First-principles data

crystal, case, method, remark, result
amorphous SiO₂ with an amorphous Al₂O₃ overlayer, O atom (bonded to 2 Si at 1.60 to 1.61 Å with an angle of 150°; 2.4 Å from the defect's centre; 6.4 Å into the amorphous SiO2 from the interface) at an O vacancy (charge 0; 5.9 Å into the amorphous SiO2 from the interface) in a stack, HSE06 ΔSCF, atoms' shifts narrowly missed their lab check; one small model of the interface, ΔE_B(O 1s) relative to the same atom in the defect-free system -0.28 eV
the reaction MoF* + H* → Mo* + HF* on Si-terminated Mo3Si(110), -, harmonic transition-state theory on rev-vdW-DF2, "this method missed its lab check on barriers; the saddle is only one stage's, and another may be higher; DFT didn't follow the whole path", "log10 of the site-normalized forward rate constant in s⁻¹ at unit coverages, 200 °C -2.5; log10 of the site-normalized forward rate constant in s⁻¹ at unit coverages, 300 °C 0.3; log10 of the site-normalized forward rate constant in s⁻¹ at unit coverages, 400 °C 2.3; log10 of the reverse rate coefficient in s⁻¹ per surface site at 300 °C, for unit coverages of the reacting species 12.9"
polar orthorhombic (Pca21) Hf₀.₅Zr₀.₅O₂ with In on 12.5% of the cation sites and compensating vacancies on 3.12% of the O sites, "at zero stress, one Hf₁₄Zr₁₄In₄O₆₂ SQS realization, spatially uniform switching, roles of polar and spacer layers exchanged", r²SCAN+rVV10, this method missed its lab check; real films switch at far lower fields, "intrinsic coercive field for forward switching, from the steepest slope of the energy path 6.6 MV/cm; intrinsic coercive field from the maximum slope of the switching path, backward 4.9 MV/cm"
In in place of one Cu atom 4.1 Å below the Cu(111) surface, -, BEEF-vdW on rescaled rev-vdW-DF2 geometries, the same calculation in rev-vdW-DF2 missed its lab check on pure metals, formation energy of substitutional In at the Cu site relative to InH₃(g) − 3/2 H₂(g) and Cu(s) -1.60 eV